At the r2SCAN + Boltzmann transport with a constant relaxation time level, body-centered cubic Rb (r²SCAN geometry) (remark: this method missed its lab check on Hall coefficients for a constant mean free path) shows a low-field ordinary Hall constant at 295 K (positive if hole-like) of -5.91 ×10⁻¹⁰ m³/C.

According to PBEsol, the surface step with line direction [1-10] on the (110) plane of MoSi2 (C11b structure, unreconstructed, one layer high, from the vicinal (1 1 -1) surface with terraces 7.8 Å wide, lowest-energy edge termination in PBEsol at midway chemical potentials, whose least coordinated atom is Si with 5 neighbours, with 1 more Si atom per period than the crystal and its terraces would have) (remark: such dipoles came out smaller than the few measured ones) has a step-induced dipole moment μ per edge repeat (μ > 0 lowers the work function) of -0.143 D.

At the ωB97X-D3(BJ) level, gaseous SiCl2(SH)⁺ (singlet, cation of: dichloro(sulfanyl)silicon) shows a center-to-ligand Si-Cl separation of 1.951 angstrom, a distance between Si and S of 2.025 angstrom, a Cl-Si-Cl bond angle of 119 °, a Cl-Si-S bond angle (min.) of 118 ° and a ∠(Cl–Si–S)_max of 123 °.

According to PBE0-D3(BJ)/SMD//B3LYP-D4, acid hydrolysis of the Si–N bond in the SiBN cluster model Si(NH2)3-NHBH2 by aqueous H3O⁺ (associative attack at 1 molar etchant, with 3 more water molecules included explicitly) (remark: this method missed its lab check; probably overstates the barrier, as another protonated group would leave first; ωB97M-V's Si-N barriers are far below those from measured etch rates) has a Gibbs free energy barrier at 25 °C (largest rise from the reactants or any preceding minimum) of 113.8 kJ/mol and a log10 k (Eyring, per bond, k in s⁻¹, 25 °C, 1 M etchant) of -7.1.

According to r2SCAN, the C(Si)-V(Si) complex in low quartz (SiO2) (q = 0) (remark: such values missed their lab check) has a ΔEB(O 1s) w.r.t. perfect bulk (initial-state approx., 1 atom, 4.1 Å from defect center) of -0.14 eV.

At the LDA level, Mg-substituted wurtzite ZnO (16.7% cation-site substitution) (no applied stress, one SQS realization with cell contents Zn40Mg8O48) (remark: not checked against measurements) shows a basal-plane static dielectric constant at fixed strain of 8.33 and a static dielectric constant along c at fixed strain of 9.17.

At the r2SCAN-D4/SMD//B3LYP-D4 level, OH⁻-induced rupture of the Si–C bond of Si(OH)3-CH2SiH3 (a molecular model of SiC or SiCO) in aqueous media (associative attack at 1 molar etchant, with 6 more water molecules included explicitly) (remark: this method missed its lab check; B3LYP-D4 and ωB97M-V disagree, so the saddle may be misplaced) shows a Gibbs free energy barrier at 25 °C (largest rise from the reactants or any preceding minimum) of 114.0 kJ/mol and a log10 k (Eyring, per bond, k in s⁻¹, 25 °C, 1 M etchant) of -7.2.

At the r2SCAN level, titanium segregated at the Mo(110)∥Si-terminated 3C-SiC(111) coincidence interface (solute at its lowest-energy site, one per 0.84 nm², with SiC strained 2.3% and 0.2% to fit a 6:5 surface-cell match at 19.5° rotation) (remark: an idealized interface, with no sites tried inside the SiC) shows a minimum Ti-C distance from the solute of 2.48 angstrom, a minimum Ti-Si distance from the solute of 2.63 angstrom, a minimum Ti-Mo distance from the solute of 2.65 angstrom, a Ti solute charge from Bader analysis of 1.26 e, a m_Hirshfeld of the Ti solute of 0.00 μB and a Voronoi volume of the Ti solute of 17.1 Å³.

At the ωB97M-V//ωB97X-D3(BJ) level, the Br⁻ + SbBr2⁺ ion-pair channel of gas-phase SbBr3 under electron impact (remark: not checked against measurements) shows an Eth (thermochemical, 0 K) of 7.55 eV.

According to PBEsol, the band of the antisymmetric C-H stretch of CH3 bonded to N (the lower in wavenumber of 2 such; 3 modes per cell) at the reacting site after the step N-H* + Hf(NMe2)4 → N-Hf(NMe2)3* + HNMe2 on (0001) face of beta-Si3N4 carrying 6.0 NH2 sites and 6.0 NH sites per nm² (supercell cross-section 1.5 nm²) (remark: not checked against measurements; the product may have lower forms) has an IIR per cell (E ⊥ surface) of 120 km/mol.

At the CCSD(T)//ωB97X-D3(BJ) level, the gas-phase dissociation GaOCl → GaCl + O (remark: not checked against measurements) shows a bond strength (BDE, 0 K) of 3.16 eV.

According to ωB97X-D3(BJ), the reactant complex of the gas-phase reaction Zr(N(CH3)2)4 + SiH(NH2)3 → ZrH(N(CH3)2)3 + Si(NH2)3(N(CH3)2) (singlet; second reactant: a molecular model of a hydride on nitride; surface modeled: silicon nitride) has a relative entropy at 298 K and 1 bar (vs. separated reactants) of -196.6 J/(mol K), a Zr–N distance for the extra bond between the two reactants of 2.54 angstrom, a MBO(Zr–N) for the additional bond between reactants 1 and 2 of 0.29 and a Hirshfeld fragment charge (first reactant) of -0.15 e.